GFN1-xTB (tight binding) predicts that SnSi$_{3}$C$_{2}$Ge$_{2}$ (No. 8) has a density of states within about 0.2 eV of the Fermi level of 0.067 states/eV per atom.
DFT-PBE predicts that 1H-AlCaSi (No. 187) has a density of states within about 0.2 eV of the Fermi level of 0.352 states/eV per atom and a mean Fermi velocity of 6.452 10⁵ m/s.
DFT (r2SCAN) gives Co$_{2}$LaB$_{2}$ (No. 139) a density of states within about 0.2 eV of the Fermi level of 0.413 states/eV per atom.
PW91 predicts that CoGe$_{2}$ (No. 65) has a density of states within about 0.2 eV of the Fermi level of 0.662 states/eV per atom.
DFT (LDA) gives rock-salt YSe ((001) plane strained biaxially by -2.4%) a density of states within about 0.2 eV of the Fermi level of 0.447 states/eV per atom, a mean Fermi velocity of 8.998 10⁵ m/s, an energy relative to the unstrained cell of 22.63 meV/atom and a mean in-plane stress, positive in tension of -7.165 GPa.
DFT (LDA) gives Ga$_{4}$N$_{2}$PAs (No. 44) (remark: doubtful) a density of states within about 0.2 eV of the Fermi level of 0.112 states/eV per atom.
DFT-PBEsol predicts that In$_{2}$TeSe (No. 123) (under 3 GPa) (remark: doubtful: the k-mesh, or the interpolation on it, may be too coarse) has a density of states within about 0.2 eV of the Fermi level of 0.492 states/eV per atom and a mean Fermi velocity of 7.168 10⁵ m/s.
DFT-PBE predicts that an ultrathin sheet of Sn$_{3}$VS$_{8}$ (isotropic in-plane strain of +3%) (remark: doubtful: the cells may be in different spin or electronic states, so their differences needn't come from the stated change) has a density of states within about 0.2 eV of the Fermi level of 0.335 states/eV per atom, a spin polarisation near the Fermi level of 94.56 % and a largest spin moment on one atom of 0.837 μB.
DFT-PBEsol gives Hg$_{2}$TeS (No. 46) a density of states within about 0.2 eV of the Fermi level of 0.389 states/eV per atom.
WC predicts that CoIr$_{2}$Ru (No. 12) has a density of states within about 0.2 eV of the Fermi level of 1.168 states/eV per atom, a mean Fermi velocity of 4.163 10⁵ m/s, a spin polarisation near the Fermi level of -6.21 % and a largest spin moment on one atom of 1.160 μB.
DFT (r2SCAN) gives κ-AlCo$_{3}$C (No. 221) (remark: doubtful) a density of states within about 0.2 eV of the Fermi level of 0.454 states/eV per atom.
DFT-PBE predicts that ScTaPd6 (P4/mmm) (-1.5% uniaxial strain along [110]) (remark: doubtful) has a density of states within about 0.2 eV of the Fermi level of 0.230 states/eV per atom.
DFT (LDA) gives CuFeSe2 (P3m1) (+1.5% biaxial strain in the (0001) plane, other dimensions held) a density of states within about 0.2 eV of the Fermi level of 1.169 states/eV per atom, a mean Fermi velocity of 1.762 10⁵ m/s, a spin polarisation near the Fermi level of -41.15 % and a largest spin moment on one atom of 3.074 μB.
AM05 gives MoTaCN (No. 160) a density of states within about 0.2 eV of the Fermi level of 0.347 states/eV per atom and a mean Fermi velocity of 5.819 10⁵ m/s.
SCAN predicts that NiAs-type PtSb (No. 194) ((0001) plane strained biaxially by +2%) has a density of states within about 0.2 eV of the Fermi level of 0.395 states/eV per atom, a mean Fermi velocity of 8.500 10⁵ m/s, an energy relative to the unstrained cell of 12.28 meV/atom and a mean in-plane stress, positive in tension of 4.857 GPa.
optB86b-vdW gives AuCu3-type Sn$_{3}$Th a density of states within about 0.2 eV of the Fermi level of 0.771 states/eV per atom, a shear modulus (Hill average) of 32.70 GPa, a Young's modulus (Hill average) of 85.45 GPa, an elastic constant C11 of 101.2 GPa, an elastic constant C12 of 59.89 GPa and an elastic constant C44 of 44.52 GPa.
DFT-PBEsol gives TaW4 (Fmmm) a density of states within about 0.2 eV of the Fermi level of 0.403 states/eV per atom.
DFT-PBEsol gives GaNiPtCu (No. 216) a density of states within about 0.2 eV of the Fermi level of 0.546 states/eV per atom and a mean Fermi velocity of 5.311 10⁵ m/s.
DFT-PBE predicts that Li$_{2}$Mg (No. 227) ((001) plane strained biaxially by +1%) has a density of states within about 0.2 eV of the Fermi level of 0.531 states/eV per atom.
DFT-PBEsol gives PbNa (No. 166) a density of states within about 0.2 eV of the Fermi level of 0.589 states/eV per atom and a mean Fermi velocity of 7.797 10⁵ m/s.
DFT (LDA) predicts that SnAuLi$_{2}$ (No. 216) has a density of states within about 0.2 eV of the Fermi level of 0.242 states/eV per atom and a mean Fermi velocity of 10.81 10⁵ m/s.
vdW-DF2 gives Au8S (F-43m) a density of states within about 0.2 eV of the Fermi level of 0.143 states/eV per atom.
DFT (LDA) gives CoRh (P3m1) a density of states within about 0.2 eV of the Fermi level of 1.450 states/eV per atom, a spin polarisation near the Fermi level of -10.29 % and a largest spin moment on one atom of 1.620 μB.
DFT-PBEsol gives Au$_{7}$Pd (No. 65) (uniaxial [100] strain of -1%) a density of states within about 0.2 eV of the Fermi level of 0.328 states/eV per atom and a uniaxial stress, positive in tension of -0.662 GPa.